Crystal; Symmetry; System; Method; Remark; Result
amorphous In-Ga-Zn oxide (In:Ga:Zn = 3:2:1); -; "O atom (bonded to 1 In, 1 Ga and 1 Zn; 3.06 Å from the defect) at interstitial H (charge +1; as a hydroxyl; nearest metals Zn at 2.4 Å, Ga at 2.5 Å, In at 2.6 Å, In at 2.9 Å and Ga at 3.0 Å)"; r2SCAN meta-GGA; "such values missed their lab check; a learned potential made the glass"; "quadrupole coupling C_Q of ¹⁷O 5.24 MHz; field-gradient asymmetry η 0.43"
gallium zinc oxide (amorphous, 5 Ga per 1 Zn); -; "O atom (bonded to 3 Ga; 3.16 Å from the defect) (the lower in coupling of 2 such) at interstitial H (charge +1; as a hydroxyl; nearest metals Ga at 2.5 Å, Ga at 2.5 Å, Zn at 2.6 Å, Zn at 2.9 Å and Ga at 3.1 Å)"; r2SCAN meta-GGA; "such values missed their lab check; a learned potential made the glass"; "quadrupole coupling C_Q of ¹⁷O 3.51 MHz; field-gradient asymmetry η 0.81"
gas-phase ion-pair formation e⁻ + Ta(NtBu)(NH2) → Ta(NtBu)⁺ + NH2⁻ + e⁻; -; -; PBE0-D3(BJ)//ωB97X-D3(BJ); "not checked against measurements; a ground state's spin is unsure"; thermochemical threshold energy at 0 K 10.30 eV
amorphous InGaZnO₄ quenched at 270 K/ps; -; O atom (neighbours In at 2.05 Å (which has 5 O), In at 2.08 Å (5 O), Zn at 2.14 Å (5 O)), defect-free, quenched sample 4, 1 eV broadening, energy scale calibrated to ZnO's measured peak; r²SCAN with a full core hole; "such values missed their lab check; a learned potential made the glass"; "onset of the O K-edge absorption (where the cross-section reaches 0.25 Mb) 530.68 eV; centroid of the O K-edge absorption (over 528 to 548 eV) 538.02 eV; peak energy of the O K-edge absorption (1st of 3 peaks) 532.9 eV; peak energy of the O K-edge absorption (2nd of 3 peaks) 536.4 eV; peak energy of the O K-edge absorption (3rd of 3 peaks) 538.1 eV"
β-ZrF₄ (100) surface; -; reaction Zr* + 4 F* + 4 C2H6(g) → Zr vacancy + Zr(C2H5)4(g) + 4 HF(g) at a top Zr atom (originally bonded to 6 F), 1.54 nm² cell; HSE06-D3(BJ)//r²SCAN+rVV10; r2SCAN+rVV10 missed its lab check on which materials etch; overall reaction energy per atom removed 12.94 eV
neutral Ti atom interacting with a neutral Os atom in vacuum; -; lowest electronic state found, classical scattering by the repulsive part of the potential, by centre-of-mass energy; scalar-relativistic PBE0; not checked against measurements; "momentum-transfer cross section (at 100 eV) 3.88 Å²; momentum-transfer cross section (at 300 eV) 2.60 Å²; momentum-transfer cross section (at 1000 eV) 1.51 Å²; momentum-transfer cross section (at 3000 eV) 0.814 Å²"
the aqueous cleavage of the Si-O bond of Si(CH3)3-OSi(OH)3 (a cluster model of a silylated oxide or low-k film) by HO2⁻ (keeping its O-O bond); -; 3 further explicit waters, etchant at 1 mol/L, associative path; PBE0-D3(BJ)/SMD//B3LYP-D4; "this method missed its lab check; in ωB97M-V/SMD it lies below a neighboring minimum, so is no barrier from that side"; Gibbs energy of the first transition state relative to the separated reactants (Si-O forms, 25 °C) 58.1 kJ/mol
silicon; Fd3̄m; interstitial Al at the 90° Shockley partial, Burgers vector 1/6⟨112⟩, line along ⟨110⟩, glide plane (111), core structure: glide set, with the double-period reconstruction, one defect per 15.4 Å of line; r2SCAN meta-GGA; this method missed its lab check; "binding energy to the dislocation (positive if they attract, Fermi level 0.07 eV above the valence band) 1.08 eV; binding energy to the dislocation (positive if they attract, Fermi level 0.59 eV above the valence band) 1.08 eV"
freestanding Hf₀.₅Zr₀.₅O₂ membrane with (001) faces and 6 cation layers, derived from the polar oIII polymorph (Pca2_1); -; polar axis c, Hf and Zr in alternate planes, at +3% biaxial strain, with 1 × (OH⁻ added on the positive face and H⁺ added on the negative face) per 28 Å² cell; r²SCAN+rVV10; "not checked against measurements; includes the effect of the field from its faces' net charge; rough, as the bare film leaves this phase"; energy change from the bare film (per pair of charges put on the faces, taking up H2O, negative if favorable) -0.830 eV
Si0.5Ge0.5(100)-(2×1), with one H on each dimer atom; -; etch step (*Ge)2(*SiH)GeH + O(g) → (*Ge)2(*SiH)Ge• + OH(g) (O• taking H), 1.22 nm² cell; r²SCAN+rVV10; "this method missed its lab check on barriers; a spin crossing wasn't calculated; no saddle was found; one random arrangement of the alloy; semilocal DFT tends to lower or remove radicals' barriers"; activation barrier (from the start of the path) 0.00 eV
fluorite-type PtGa₂; -; r2SCAN structure; DFT (PBEsol); -; mean Fermi velocity 11.2 ×10⁵ m/s
O interstitial at the asymmetric Σ33 (2̄ 1̄3 5)/(3̄ 3̄ 2) grain boundary in bcc Mo (misorientation angle 33.6°); -; site ranked 8 of 90 from the most stable by a learned potential, 0.72 solute atoms per nm²; r2SCAN meta-GGA; not checked against measurements; segregation energy from its most stable site in bulk Mo (negative if bound) -1.96 eV
gas-phase dissociative ionization e⁻ + ZnCl(iPr-amd) → ZnCl + iPr-amd⁺ (rearranged) + 2 e⁻; -; iPr-amd: N,N'-diisopropylacetamidinato; ωB97M-V//ωB97X-D3(BJ); not checked against measurements; thermochemical threshold energy at 0 K 9.31 eV
AlH(C5H7O2) at the Al/Co-terminated CoAl (110) surface; -; acac: acetylacetonate; RPBE//rev-vdW-DF2; the same calculation in rev-vdW-DF2 missed its lab check; formation energy (against Al(s), CH4(g), H2O(g) and H2(g)) 3.16 eV
B4 zinc oxide; -; C interstitial; HSE06 hybrid DFT; "a lower state may be missing; a further charge may be stable; this method missed its lab check"; "highest stable charge 4 e; lowest stable charge 0.00 e"
reaction Al(CH2CHCH2)(N(CH3)2)2* → Al(N(CH3)2)2* + CH2CHCH2* on Al/Rh-terminated RhAl(110); -; -; optB88-vdW//rev-vdW-DF2; this method puts whole depositions too far uphill; reaction energy (each species adsorbed separately) -0.26 eV